Task: estimate the r2SCAN, quasi-harmonic to first order result for Ruddlesden-Popper Ba2O4Zr [I4/mmm].
Answer: mean linear thermal expansion at 300 K by r2SCAN 10.3 10⁻⁶/K, mean linear thermal expansion from 300 to 1000 K by r2SCAN 11.1 10⁻⁶/K, mean Grüneisen parameter at 300 K by r2SCAN 1.68 and thermal pressure coefficient at 300 K by r2SCAN 3.52 MPa/K

Task: estimate the r2SCAN, harmonic result for Ca2InN [Cmcm] (element: In).
Answer: lowest optical phonon at Γ (negative if imaginary) by r2SCAN 48 cm⁻¹, highest phonon at Γ without the LO shift by r2SCAN 484 cm⁻¹, lowest phonon among the waves that double the cell (negative if imaginary) by r2SCAN 35 cm⁻¹, most imaginary phonon (negative, or 0 if there is none) by r2SCAN 0 cm⁻¹, top of the phonon spectrum by r2SCAN 497 cm⁻¹ and mean phonon frequency by r2SCAN 211 cm⁻¹

Q: What does r2SCAN with the coupling to phonons give for Au2Sb2Sr [P2_1/m]?
A: The Sommerfeld coefficient γ in r2SCAN is 5.34 mJ/(mol K²).

Task: estimate the r2SCAN+rVV10, from the optical spectrum result for Ca3N [P-3m1].
Answer: plasma energy of the free electrons 2.66 eV

Q: What does r2SCAN+rVV10 give for CaIn [Pm-3m]?
A: The net moment is 0.00 μB per atom.

Task: estimate the r2SCAN+rVV10 result for Cu3GeH [Pm-3m].
Answer: bulk modulus 142 GPa

Task: estimate the r2SCAN+rVV10 result for the (111) surface of cotunnite-type SrH2 [Pnma].
Answer: surface energy 0.68 J/m²

Q: What does DFT-HSE06 give for CdCs2GeTe4 [I-42m]?
A: The calculated least direct gap is 1.87 eV.